Computed values

Hf2P2TeSe [Imm2] by DFT-PBEsol (remark: without LO-TO splitting) -> highest zone-center phonon 335 cm-1
In₂Se₄Zn [R3m] by SevenNet-l3i5+D3(BJ) (machine-learned potential) (remark: without LO-TO splitting) -> highest zone-center phonon 231 cm-1
CuEuIrZn [R3m] by DFT-HSE06 (remark: without LO-TO splitting) -> highest zone-center phonon 230 cm-1
C₆MoSi₂W₃ [P3m1] by DFT-r2SCAN (remark: without LO-TO splitting) -> highest zone-center phonon 777 cm-1